Calculations on N3 S2 Y5 (R-3m) with r²SCAN yield a compression modulus of 132 GPa.
With r²SCAN, we obtain for Cu3 Ga6 Y2 Zn8 (R-3m) a ρph(300 K) along the best-conducting direction (r2SCAN) of 15.29 micro-ohm cm, a r2SCAN electrical resistivity anisotropy ratio (max/min) of 1.34, a r2SCAN electron-phonon resistivity at 77 K in the Ziman approximation of 3.29 micro-ohm cm, a r2SCAN phonon-limited TCR at room temperature of 0.353 % per K, a τ_Drude (300 K, r2SCAN) of 13.6 fs and a Drude plasma frequency calculated with r2SCAN of 4.41 eV.